* Ca2N3Sb (C2/c, No. 15): hybrid DFT (HSE06) softest optical mode frequency at q = 0 (negative if unstable) 123.1 cm⁻¹
* CdS7Zn6 (R3m, No. 160): DFT (r2SCAN) crystallographic density Dx 4.254 g cm⁻³, mean NN distance 2.342 Å, lattice parameter along the a axis 3.850 Å, lattice parameter c 66.51 Å, mean distance d_avg of the 4 nearest atoms from the S site 2.366 Å
* RbHgInF6 (P312): HISS+SOC (remark: without LO-TO splitting) highest Γ-point phonon frequency 489 cm⁻¹
* IrMgRuTi (F-43m, No. 216), +2% isotropic strain within the (111) plane: r2SCAN+rVV10 average DOS within approximately ±0.2 eV of the Fermi level 0.662 states/eV per atom, average vF 4.629 10⁵ m/s, energy relative to the unstrained structure 11.77 meV/atom, mean in-plane stress σ∥ (positive = tensile) 6.469 GPa
* AsZr2 (I4/mmm, No. 139), pressurized to 8 GPa: DFT-PBEsol average DOS within approximately ±0.2 eV of the Fermi level 0.554 states/eV per atom
* CuPS3 (P42/mnm), at 4 GPa: DFT-PBEsol (remark: doubtful) εs 10.6
* SrTiSi2O7 (Cmcm), +1.5% uniaxial strain along [001]: DFT (r2SCAN) softest optical mode frequency at q = 0 (negative if unstable) 73.78 cm⁻¹, average ε∞ 3.080, mean long-wavelength refractive index 1.755
* ordered Cd0.25Mg0.75S0.25Te0.75 (R3m, No. 160): hybrid DFT (HSE06) me* 0.20 mₑ
* Nb5S6Ta (P-31m, No. 162), +3% isotropic strain within the (0001) plane: DFT (r2SCAN) lattice parameter along the a axis 5.866 Å, lattice parameter c 6.495 Å, crystallographic density Dx 7.188 g cm⁻³, mean NN distance 2.535 Å, shortest Nb–X distance (X in the first shell) 2.538 Å, largest Nb–ligand distance in the first coordination shell 2.550 Å
* ordered Cs0.2K0.8Cl (Immm, No. 71): DFT (LDA) me* 0.42 mₑ
* chalcopyrite zinc germanium phosphide, -1% isotropic strain within the (110) plane: DFT-PBEsol (remark: doubtful) εs 13.6 [measured: unstrained ZnGeP2 (chalcopyrite, I-42d): static permittivity = 11.48]
* AuO6ScSr2 (Fm-3m, No. 225), at the lattice parameters of Ba2ScAuO6: DFT (r2SCAN) softest optical mode frequency at q = 0 (negative if unstable) -132.2 cm⁻¹, average ε∞ 5.561, mean long-wavelength refractive index 2.358, ne − no 0.000
* MgSn2Te3 (P-3m1, No. 164): MACE-MPA-0 (machine-learned potential) volume per atom 31.0 Å3/atom
* MnAl (manganese aluminum) (P4/mmm, No. 123): rVV10 (remark: without LO-TO splitting) highest Γ-point phonon frequency 346 cm⁻¹
* Al2O6ScY (R-3, No. 148): DFT (r2SCAN) formation energy per atom -3.42 eV per atom
* AlGeTe (R-3m, No. 166): rev-vdW-DF2 volume per atom 28.4 Å3/atom
* CHf2N (Pnnm, No. 58): hybrid DFT (HSE06) calculated band-gap energy 0.00 eV
* BaK2O7Ta2 (I4/mmm, No. 139): r2SCAN+SOC calculated band-gap energy 2.57 eV
* ordered PtSi0.5Ge1.5 (Pn-3m, No. 224): DFT (r2SCAN) average DOS within approximately ±0.4 eV of the Fermi level 0.339 states/eV per atom, maximum zone-centre vibrational frequency of the computational cell 274.5 cm⁻¹, ΔH_mix relative to PtSi2 (Fm-3m) and PtGe2 (Fm-3m) 25.58 meV/atom
* RbCaIrH6 (F-43m): DFT (LDA) volume per atom 12.0 Å3/atom
* Si5Sn (P3m1, No. 156), -1.5% isotropic strain within the (0001) plane: mBEEF energy relative to the unstrained structure 7.028 meV/atom, mean in-plane stress σ∥ (positive = tensile) -3.158 GPa
* MgRuSi2O6 (C2/m): HSE03 me* 0.46 mₑ
* Ge5Sn3 (R3m): DFT (r2SCAN) (remark: without LO-TO splitting) highest Γ-point phonon frequency 260 cm⁻¹
* Cd4SSe5Zn2 (P3m1, No. 156): DFT (r2SCAN) me* 0.12 mₑ